DFT results

Rhodium replacing titanium in rutile titania in P42/mnm (net spin 1 μB at charge 0 and 0 μB at charge -1) was studied in HSE06 hybrid DFT (remark: depends on the cell's size; such barriers missed their lab check, and real ones can be far lower), where its classical electron trapping barrier from configuration-coordinate potential energy curves, defect charge 0 before capture equals 0.85 eV and its ΔEb for e⁻ capture (Marcus), initial charge state 0 equals 0.83 eV.
Within HSE06 hybrid DFT, a native oxygen interstitial in β-gallia (net spin 0 μB at charge 0 and 1 μB at charge -1, in a metastable form at charge 0) (remark: one charge is never the lowest (negative U); one vibration describes it poorly; from an extrapolated curve; such barriers missed their lab check, and real ones can be far lower) is found to have a classical electron trapping barrier from configuration-coordinate potential energy curves, defect charge 0 before capture of 0.86 eV and a ΔEb for e⁻ capture (Marcus), initial charge state 0 of 0.60 eV.
Cobalt replacing aluminum in rhombohedral lanthanum aluminum oxide in R-3c (net spin 2 μB at charge 0 and 3 μB at charge -1, in a metastable form at charge 0) was studied in DD-r2SCAN (remark: a lower electronic state was found; such barriers missed their lab check, and real ones can be far lower), where its classical electron trapping barrier from configuration-coordinate potential energy curves, defect charge 0 before capture equals 1.28 eV, its ΔEb for e⁻ capture (Marcus), initial charge state 0 equals 1.49 eV and its Marcus barrier height for hole trapping at the defect with charge -1 equals 0.24 eV.
Within HSE06 hybrid DFT, germanium replacing silicon adjacent to germanium replacing silicon in beta-trisilicon tetranitride in P63/m (net spin 0 μB at charge 0 and 1 μB at charge -1) (remark: one charge is never the lowest (negative U); the pair isn't bound at some charges; from an extrapolated curve; such barriers missed their lab check, and real ones can be far lower) is found to have a classical electron trapping barrier from configuration-coordinate potential energy curves, defect charge 0 before capture of 0.27 eV and a ΔEb for e⁻ capture (Marcus), initial charge state 0 of 0.28 eV.
C on O's site in monoclinic ZrO2 in P21/c (on the O site with 3 Zr neighbours at a mean 2.09 Å, net spin 1 μB at charge +5 and 0 μB at charge +4, in a metastable form at charge +4) was studied in r2SCAN meta-GGA (remark: it has rearranged away from the named sites; one charge is never the lowest (negative U); such barriers missed their lab check, and real ones can be far lower), where its classical electron trapping barrier from configuration-coordinate potential energy curves, defect charge +5 before capture equals 0.20 eV and its ΔEb for e⁻ capture (Marcus), initial charge state +5 equals 0.09 eV.
Nitrogen replacing oxygen in rutile germanium oxide in P42/mnm (net spin 1 μB at charge 0 and 0 μB at charge -1) was studied in HISS (remark: such barriers missed their lab check, and real ones can be far lower), where its classical electron trapping barrier from configuration-coordinate potential energy curves, defect charge 0 before capture equals 0.13 eV, its ΔEb for e⁻ capture (Marcus), initial charge state 0 equals 0.12 eV, its classical hole capture barrier at charge -1 from the configuration coordinate diagram equals 0.57 eV and its Marcus barrier height for hole trapping at the defect with charge -1 equals 0.54 eV.
Within r2SCAN meta-GGA, the nickel interstitial in monoclinic hafnium dioxide (net spin 0 μB at charge 0 and 1 μB at charge -1) (remark: one charge is never the lowest (negative U); one charge would lose its carrier to a band; from an extrapolated curve; such barriers missed their lab check, and real ones can be far lower) is found to have a classical electron trapping barrier from configuration-coordinate potential energy curves, defect charge 0 before capture of 0.22 eV and a ΔEb for e⁻ capture (Marcus), initial charge state 0 of 0.24 eV.
Within HISS, manganese replacing indium in bixbyite indium sesquioxide in Ia-3 (on the In site with 6 O neighbours at a mean 2.18 Å, net spin 3 μB at charge +1 and 4 μB at charge 0, in a metastable form at charge 0) (remark: the carrier changes its orbital on the way; from an extrapolated curve; such barriers missed their lab check, and real ones can be far lower) is found to have a classical electron trapping barrier from configuration-coordinate potential energy curves, defect charge +1 before capture of 0.00 eV.
Within DD-r2SCAN, nitrogen replacing oxygen in sapphire (aluminium oxide) (net spin 0 μB at charge +1 and 1 μB at charge 0) (remark: the spin is unsure; a lower electronic state was found; one vibration describes it poorly; from an extrapolated curve; such barriers missed their lab check, and real ones can be far lower) is found to have a classical electron trapping barrier from configuration-coordinate potential energy curves, defect charge +1 before capture of 0.47 eV.
Within HSE06 hybrid DFT, cadmium replacing gallium adjacent to a gallium vacancy in wurtzite gallium(III) nitride (net spin 2 μB at charge -2 and 1 μB at charge -3) (remark: the pair isn't bound at some charges; the carrier changes its orbital on the way; from an extrapolated curve; such barriers missed their lab check, and real ones can be far lower) is found to have a classical electron trapping barrier from configuration-coordinate potential energy curves, defect charge -2 before capture of 0.08 eV.
Antisite carbon on the silicon sublattice adjacent to phosphorus replacing silicon in 4H-carborundum (on the quasi-cubic site of Si and the quasi-cubic site of Si, net spin 0 μB at charge +1 and 1 μB at charge 0) was studied in r2SCAN meta-GGA (remark: one charge is never the lowest (negative U); such barriers missed their lab check, and real ones can be far lower), where its classical hole capture barrier at charge 0 from the configuration coordinate diagram equals 1.58 eV.
A substitutional gold dopant adjacent to a substitutional tin dopant in diamond cubic elemental silicon (net spin 1 μB at charge 0 and 0 μB at charge -1) was studied in HSE06 hybrid DFT (remark: from an extrapolated curve; such barriers missed their lab check, and real ones can be far lower), where its classical hole capture barrier at charge -1 from the configuration coordinate diagram equals 0.74 eV.